First-principles data

Q: What does PBE0-D3(BJ)//ωB97X-D3(BJ) give for the gas-phase dissociative electron attachment e⁻ + SnCl3(NHtBu) → SnCl3 + NHtBu⁻ (remark: not checked against measurements)?
A: The reaction threshold energy from thermochemistry at 0 K is 2.12 eV.

Q: What does ωB97M-V//ωB97X-D3(BJ) give for the gas-phase dissociative electron attachment e⁻ + SbHMe → SbMe⁻ + H (remark: not checked against measurements)?
A: The reaction threshold energy from thermochemistry at 0 K is 1.63 eV.

Task: estimate the ωB97M-V//ωB97X-D3(BJ) result for the gas-phase dissociative ionization e⁻ + SiMe3(iPr) → SiMe2(iPr) + CH3⁺ + 2 e⁻ (remark: not checked against measurements).
Answer: reaction threshold energy from thermochemistry at 0 K 13.77 eV

Task: estimate the r2SCAN-D4//ωB97X-D3(BJ) result for dissociative ionization of gaseous CF3CF2CH3 to CH3CF2⁺ + CF3 + 2e⁻ by electron impact (parent molecule: 1,1,1,2,2-pentafluoropropane).
Answer: reaction threshold energy from thermochemistry at 0 K 11.52 eV

Q: What does PBE0-D3(BJ)//ωB97X-D3(BJ) give for electron-impact ion-pair formation from gas-phase SeCl3 giving SeCl2⁺ and Cl⁻ (remark: not checked against measurements)?
A: The reaction threshold energy from thermochemistry at 0 K is 6.90 eV.

Q: What does B2GP-PLYP-D3(BJ)//ωB97X-D3(BJ) give for fragmentation of a free BaI molecule into Ba⁺ + I⁻ by inelastic electron scattering (remark: not checked against measurements; the neutral has a lower form)?
A: The reaction threshold energy from thermochemistry at 0 K is 5.72 eV.

Q: What does r2SCAN-D4//ωB97X-D3(BJ) give for the gas-phase dissociative ionization e⁻ + GeH2(OMe2) → GeH2⁺ (as loosely held pieces) + Me2O + 2 e⁻ (remark: not checked against measurements)?
A: The reaction threshold energy from thermochemistry at 0 K is 9.67 eV.

Q: What does r2SCAN-D4//ωB97X-D3(BJ) give for the gas-phase ion-pair formation e⁻ + HfCl2(OH) → HfCl(OH)⁺ + Cl⁻ + e⁻ (remark: not checked against measurements)?
A: The reaction threshold energy from thermochemistry at 0 K is 8.70 eV.

Q: What does B2GP-PLYP-D3(BJ)//ωB97X-D3(BJ) give for the gas-phase dissociative ionization e⁻ + GeMe2(OMe)2 → GeMe2(OMe) + OCH3⁺ (rearranged) + 2 e⁻ (remark: not checked against measurements)?
A: The reaction threshold energy from thermochemistry at 0 K is 11.26 eV.

Task: estimate the ωB97M-V//ωB97X-D3(BJ) result for the reaction WF2(NH2)(g) + e⁻ → WF(NH2)⁺(g) + F(g) + 2e⁻ (remark: not checked against measurements; a ground state's spin is unsure).
Answer: reaction threshold energy from thermochemistry at 0 K 13.31 eV

Task: estimate the PBE0-D3(BJ)//ωB97X-D3(BJ) result for the gas-phase dissociative electron attachment e⁻ + MoCl(CO)3 → Mo(CO)3⁻ + Cl (remark: not checked against measurements).
Answer: reaction threshold energy from thermochemistry at 0 K 2.33 eV

Task: estimate the ωB97M-V//ωB97X-D3(BJ) result for the gas-phase dissociative electron attachment e⁻ + AlHCl → AlH⁻ + Cl (remark: not checked against measurements).
Answer: reaction threshold energy from thermochemistry at 0 K 3.47 eV

Task: estimate the B2GP-PLYP-D3(BJ)//ωB97X-D3(BJ) result for the gas-phase dissociative ionization e⁻ + InMe2(OH2) → InMe2 + H2O⁺ + 2 e⁻ (remark: not checked against measurements).
Answer: reaction threshold energy from thermochemistry at 0 K 12.75 eV

Task: estimate the PBE0-D3(BJ)//ωB97X-D3(BJ) result for the gas-phase dissociative electron attachment e⁻ + TiCl3(NEt2) → TiCl3⁻ + NEt2 (remark: not checked against measurements).
Answer: reaction threshold energy from thermochemistry at 0 K 0.97 eV

Task: estimate the PBE0-D3(BJ)//ωB97X-D3(BJ) result for the gas-phase dissociative electron attachment e⁻ + LaCl2(OMe) → LaCl2⁻ + OCH3 (remark: not checked against measurements).
Answer: reaction threshold energy from thermochemistry at 0 K 3.65 eV

Task: estimate the ωB97M-V//ωB97X-D3(BJ) result for the gas-phase dissociative ionization e⁻ + Hdmap → CH3CH(CH2)OH⁺ (rearranged) + NMe2 + 2 e⁻ (parent molecule: 1-dimethylamino-2-propanol).
Answer: reaction threshold energy from thermochemistry at 0 K 9.09 eV

Task: estimate the B2GP-PLYP-D3(BJ)//ωB97X-D3(BJ) result for the gas-phase dissociative ionization e⁻ + CrF5 → CrF4⁺ + F + 2 e⁻ (remark: not checked against measurements).
Answer: reaction threshold energy from thermochemistry at 0 K 13.11 eV

Task: estimate the r2SCAN-D4//ωB97X-D3(BJ) result for the gas-phase ion-pair formation e⁻ + OsMe4 → OsMe3⁺ + CH3⁻ + e⁻ (remark: not checked against measurements).
Answer: reaction threshold energy from thermochemistry at 0 K 9.97 eV

Q: What does r2SCAN-D4//ωB97X-D3(BJ) give for the gas-phase dissociative ionization e⁻ + LaCl2(NMe2) → LaCl2⁺ + NMe2 + 2 e⁻ (remark: not checked against measurements)?
A: The reaction threshold energy from thermochemistry at 0 K is 9.41 eV.

Task: estimate the B2GP-PLYP-D3(BJ)//ωB97X-D3(BJ) result for the dissociative (e,2e) reaction of gas-phase AlH(OH) leading to neutral Al(OH) and the H⁺ ion (remark: not checked against measurements).
Answer: reaction threshold energy from thermochemistry at 0 K 15.02 eV

Q: What does B2GP-PLYP-D3(BJ)//ωB97X-D3(BJ) give for the gas-phase ion-pair formation e⁻ + SnCl3(SMe) → SnCl2(SMe)⁺ + Cl⁻ + e⁻ (remark: not checked against measurements)?
A: The reaction threshold energy from thermochemistry at 0 K is 7.85 eV.

Task: estimate the B2GP-PLYP-D3(BJ)//ωB97X-D3(BJ) result for the dissociative (e,2e) reaction of gas-phase OsH3 leading to neutral OsH2 and the H⁺ ion (remark: not checked against measurements).
Answer: reaction threshold energy from thermochemistry at 0 K 16.51 eV

Task: estimate the PBE0-D3(BJ)//ωB97X-D3(BJ) result for electron-impact ion-pair formation from gas-phase FeI2 giving FeI⁺ and I⁻ (remark: not checked against measurements).
Answer: reaction threshold energy from thermochemistry at 0 K 8.03 eV

Q: What does r2SCAN-D4//ωB97X-D3(BJ) give for the gas-phase dissociative ionization e⁻ + MoCp2(NH2)2 → MoCp2(NH2) + NH2⁺ + 2 e⁻ (remark: not checked against measurements)?
A: The reaction threshold energy from thermochemistry at 0 K is 13.09 eV.

Task: estimate the r2SCAN-D4//ωB97X-D3(BJ) result for the gas-phase dissociative electron attachment e⁻ + ZrCl2(OiPr) → ZrCl2⁻ + OiPr (remark: not checked against measurements).
Answer: reaction threshold energy from thermochemistry at 0 K 3.87 eV

Q: What does r2SCAN-D4//ωB97X-D3(BJ) give for the gas-phase dissociative electron attachment e⁻ + VO(NH2) → V(NH2)⁻ + O (remark: not checked against measurements)?
A: The reaction threshold energy from thermochemistry at 0 K is 5.96 eV.

Q: What does PBE0-D3(BJ)//ωB97X-D3(BJ) give for the gas-phase dissociative ionization e⁻ + ZnH(OMe) → Zn(OMe) + H⁺ + 2 e⁻ (remark: not checked against measurements)?
A: The reaction threshold energy from thermochemistry at 0 K is 16.93 eV.

Task: estimate the CCSD(T)//ωB97X-D3(BJ) result for the gas-phase ion-pair formation e⁻ + YCl3(CO) → YCl3⁻ + CO⁺ + e⁻ (remark: not checked against measurements).
Answer: reaction threshold energy from thermochemistry at 0 K 13.06 eV

Task: estimate the PBE0-D3(BJ)//ωB97X-D3(BJ) result for the gas-phase dissociative ionization e⁻ + WCl5(PMe3) → WCl5 + PMe3⁺ + 2 e⁻ (remark: not checked against measurements).
Answer: reaction threshold energy from thermochemistry at 0 K 9.21 eV

Q: What does ωB97M-V//ωB97X-D3(BJ) give for electron-impact ion-pair formation from gas-phase RuOBr3 giving RuOBr2⁺ and Br⁻ (remark: not checked against measurements)?
A: The reaction threshold energy from thermochemistry at 0 K is 8.05 eV.

Task: estimate the ωB97M-V//ωB97X-D3(BJ) result for the gas-phase dissociative electron attachment e⁻ + MoCp2Cl2 → MoCp2Cl + Cl⁻ (remark: not checked against measurements).
Answer: reaction threshold energy from thermochemistry at 0 K -0.76 eV

Task: estimate the CCSD(T)//ωB97X-D3(BJ) result for the reaction Ga(SiH3)(g) + e⁻ → Ga⁺(g) + SiH3(g) + 2e⁻ (remark: not checked against measurements).
Answer: reaction threshold energy from thermochemistry at 0 K 8.22 eV